At the r2SCAN+rVV10 level, Ti_5 on clean monoclinic HfO2(-111) (lowest-energy non-flat-lying structure) shows a min. d(Ti–Ti), intracluster of 2.48 angstrom, a shortest adsorbate–O(surface) distance of 2.02 angstrom, a Bader charge transfer from the cluster to the support (positive when the cluster loses electrons) of 1.74 e, a net spin magnetization of the cluster by Hirshfeld partitioning of 0.2 μB and a cluster–support adhesion energy, E_adh (gas-phase cluster fixed in the adsorbed geometry as reference, positive for binding) of 8.73 eV.
At the r2SCAN+rVV10 level, the band of the torsion of OH bonded to Si (one mode per cell) at the reacting site before the step O-Hf(OMe)3* + H2S → O-Hf(OMe)2(SH)* + MeOH (earlier: Hf(OMe)4 monomer binds at O-H and loses OMe as MeOH) on α-cristobalite SiO2(101) surface with 4.9 single silanol groups per nm² (1.6 nm² supercell) (remark: such values missed their lab check in r2SCAN+rVV10) shows a ν̃_harm of 776 cm⁻¹ and a harmonic band position after H → D exchange of 554 cm⁻¹.